First-principles data

[HSE] anatase TiO2, point defect Y_Ti, net spin 1 μB at charge 0 and 0 μB at charge -1 (remark: the same atoms are lower as another defect): trap level Et − Ev (0/1-) = 0.98 eV, trap depth Ec − Et (0/1-) = 2.70 eV
[HISS] In_Hf point defect close to the interface of amorphous HfO2 on amorphous InGaZn4O7, 2.6 Å into the amorphous HfO2 from interface 1, at a site bonded to 7 O, Fermi level at the VBM of amorphous InGaZn4O7, against tetragonal In and hcp Hf (remark: one site in one model; includes a wider rearrangement of the stack; a hybrid's energy for a metal is a doubtful reference; not checked against measurements): formation energy of the -1 charge state = 9.84 eV